DFT results

GGA-PBEsol run on B31 nickel monosilicide, Al-on-Si substitution (remark: not checked against measurements) finished: lowest principal value of the force dipole tensor (positive when it dilates the crystal) = 1.4 eV, middle principal value of the elastic dipole tensor P_ij (positive = expands the crystal) = 2.1 eV, P_1 (elastic dipole principal values ordered P_1 ≥ P_2 ≥ P_3, positive for dilatation of the crystal) = 2.2 eV
DD-r2SCAN run on monoclinic hafnium oxide, Bi-on-Hf substitution, most stable geometry for each charge state (remark: not checked against measurements) finished: lowest principal value of the force dipole tensor at defect charge q = -1, Fermi level at the top of the valence band (positive when it dilates the crystal) = 13.0 eV, middle eigenvalue of the elastic dipole tensor, charge state -1, E_F at the valence band maximum (positive for lattice expansion) = 16.6 eV, largest principal elastic dipole component, q = -1, Fermi level referenced to and set at the VBM (positive sign for lattice dilation) = 20.7 eV
r²SCAN run on 4H-silicon carbide (P6₃mc, #186), Au interstitial, most stable geometry for each charge state (remark: not checked against measurements) finished: lowest principal value of the force dipole tensor at defect charge q = -1, Fermi level at the top of the valence band (positive when it dilates the crystal) = 24.6 eV, middle eigenvalue of the elastic dipole tensor, charge state -1, E_F at the valence band maximum (positive for lattice expansion) = 25.4 eV, largest principal elastic dipole component, q = -1, Fermi level referenced to and set at the VBM (positive sign for lattice dilation) = 40.7 eV
GGA-PBEsol run on rock-salt tantalum carbide (Fm3̄m, #225), B interstitial, ground-state configuration along the migration path (remark: a rival form or path lies close; not checked against measurements) finished: lowest principal value of the force dipole tensor (positive when it dilates the crystal) = 11.0 eV, middle principal value of the elastic dipole tensor P_ij (positive = expands the crystal) = 11.0 eV, P_1 (elastic dipole principal values ordered P_1 ≥ P_2 ≥ P_3, positive for dilatation of the crystal) = 24.8 eV
HSE run on HfZrO4 (Pc), W on Hf's site next to interstitial H, an ordered alloy, in its lowest form at each charge (remark: the supercell may bias an open shell's anisotropy; not checked against measurements) finished: lowest principal value of the force dipole tensor at defect charge q = -1, Fermi level at the top of the valence band (positive when it dilates the crystal) = -1.9 eV, middle eigenvalue of the elastic dipole tensor, charge state -1, E_F at the valence band maximum (positive for lattice expansion) = 2.9 eV, largest principal elastic dipole component, q = -1, Fermi level referenced to and set at the VBM (positive sign for lattice dilation) = 12.1 eV
DD-r2SCAN run on α-alumina (R3̄c, #167), complex formed by an O monovacancy and a Ge-on-Al substitution, most stable geometry for each charge state (remark: not checked against measurements) finished: lowest principal value of the force dipole tensor at defect charge q = -1, Fermi level at the top of the valence band (positive when it dilates the crystal) = 6.3 eV, middle eigenvalue of the elastic dipole tensor, charge state -1, E_F at the valence band maximum (positive for lattice expansion) = 20.0 eV, largest principal elastic dipole component, q = -1, Fermi level referenced to and set at the VBM (positive sign for lattice dilation) = 22.5 eV
r²SCAN run on wurtzite aluminum nitride (P6₃mc, #186), N antisite on the Al site, most stable geometry for each charge state (remark: not checked against measurements) finished: lowest principal value of the force dipole tensor at defect charge q = +1, Fermi level at the top of the valence band (positive when it dilates the crystal) = -15.6 eV, middle eigenvalue of the elastic dipole tensor, charge state +1, E_F at the valence band maximum (positive for lattice expansion) = -9.6 eV, largest principal elastic dipole component, q = +1, Fermi level referenced to and set at the VBM (positive sign for lattice dilation) = 1.9 eV
DD-r2SCAN run on CuAu-I ordered InGaAs₂ (P4̄m2, #115), Ga monovacancy, chemically ordered alloy, most stable configuration at every charge state (remark: not checked against measurements) finished: lowest principal value of the force dipole tensor at defect charge q = -3, Fermi level at the top of the valence band (positive when it dilates the crystal) = -6.8 eV, middle eigenvalue of the elastic dipole tensor, charge state -3, E_F at the valence band maximum (positive for lattice expansion) = -6.8 eV, largest principal elastic dipole component, q = -3, Fermi level referenced to and set at the VBM (positive sign for lattice dilation) = -1.3 eV